Simulation summary

## pristine W(110), one impact of a neutral 50 eV Ar atom, perpendicular impact on a slab at 0 K, lateral offsets of 0.87 Å from an uppermost W and 0.84 Å from W lying 2.1 Å below the top, depth positive below the highest host atom
r2SCAN molecular dynamics results
remark: one trajectory, not a mean
E_kin,slab(t = 0.8 fs): 0.00 eV
E_kin,slab(t = 5 fs): 0.00 eV
E_kin,slab(t = 9.2 fs): 0.00 eV
E_kin,slab(t = 13.4 fs): 0.00 eV
E_kin,slab(t = 17.7 fs): 0.05 eV
E_kin,slab(t = 22.9 fs): 3.83 eV